Simulation summary

With HSE06, we obtain for the Sc₄Rh₂CoPd(101̄0) surface [R3̄m, rhombohedral] (3.9-Å-thick slab) a workfunction of 2.95 eV.
With PBEsol, we obtain for TiMnFe₂Ir₂Al₂ [P4̄m2, tetragonal] a unit-cell edge length a of 4.152 angstrom and a c-axis lattice parameter of 5.862 angstrom.
With DD-PBE0, we obtain for BaSb2O4 [C2/m] a calculated Eg of 4.72 eV.
Calculations on tantalum at the zirconium position (Ta_Zr) in Zr₄Ru₇Si₆ [Im3̄m, cubic] (1 out of 8) with r²SCAN yield a N(E) within ~0.4 eV of EF of 0.593 states/eV per atom.
Calculations on a neutral vacant cadmium site (Va_Cd) in Sc₂CdSnO₆ [R3, rhombohedral] (40-atom supercell) with HSE06 yield a calculated maximum bandgap in the neighbourhood of the Fermi energy of 3.314 eV, a calculated E_gap (HOMO-LUMO) of 0.133 eV, a net spin magnetic moment per cell of 2 μB and a largest local magnetic moment (spin contribution) of 0.436 μB.
With TASK, we obtain for tungsten at the vanadium position (W_V) in Bi₄V₂O₁₁ [P1̄, triclinic] (1 out of 4) a net spin magnetic moment per cell of 1 μB.
With HSE06, we obtain for the IrPdZnSn(100) surface [I4̄m2, tetragonal] (10.3-Å-thick slab) a calculated Eg of 0.00 eV.
Calculations on the CsCaSbBr₆(112̄0) surface [P312, trigonal] (3.7-Å-thick slab) with optB88-vdW yield a conduction band minimum below the vacuum level of 4.30 eV.
Calculations on Ca₂SiTe₃Se [Amm2, orthorhombic] with PBEsol yield a VRH shear modulus G of 17.64 GPa, an E_VRH of 44.64 GPa, a Poisson's ratio (Hill) of 0.266, an aggregate compressional wave velocity VP of 3.585 km s⁻¹, an aggregate shear-wave velocity VS of 2.026 km s⁻¹ and a Debye temperature from elastic wave velocities of 212.5 K.
With HSE06, we obtain for Cd₃Mg₂ZnSe₅Te [Cm, monoclinic] a formation energy per atom of -0.93 eV atom⁻¹.
Calculations on a neutral phosphorus-on-gallium antisite defect (P_Ga) (next to 2 P and 2 Sb) in ordered GaP₀.₆₂₅Sb₀.₃₇₅ [R3, rhombohedral] (32-atom supercell) with HSE06 yield a calculated E_gap (HOMO-LUMO) of 0.103 eV.
Calculations on a neutral vacant zirconium site (Va_Zr) in ZrTa₂C₃ [Immm, orthorhombic] (relative to the pure elements, supercell of 30 atoms) with PBEsol yield a ΔEf of 5.85 eV.
Calculations on Ag₄TeSe₃S₂ [Cm, monoclinic] with r²SCAN yield an average nearest-neighbor distance for tellurium atoms of 2.589 angstrom and an average nearest-neighbor distance for selenium atoms of 2.337 angstrom.
With SevenNet-0 (machine-learned potential), we obtain for iodine at the bromine position (I_Br) (site 1 of 3) in K₂CuBr₃ [Pnma, orthorhombic] (1 out of 24) a ΔE_sub of 0.50 eV.
With SOGGA, we obtain for the PbHfO₃(101̄1) surface [R3̄, rhombohedral] (13.9-Å-thick slab) a conduction band minimum below the vacuum level of 2.65 eV.
Calculations on a sheet of SiP [R3m] (2 layers) with r2SCAN+D3(BJ) yield an average electron effective mass of 0.24 m0.